Within DD-r2SCAN + one-dimensional multiphonon theory with HSE06 coupling, a cobalt substitutional on silicon in 4H-carborundum (h configuration on the Si sublattice, M(q = +1) = 0 μ_B, M(q = 0) = 1 μ_B) (remark: a lower electronic state was found; other routes probably dominate; such values missed their lab check badly, and real capture can be far faster) is found to have a hole capture cross section by direct multiphonon emission at 300 K for the defect in charge state 0 of 1.1e-19 cm².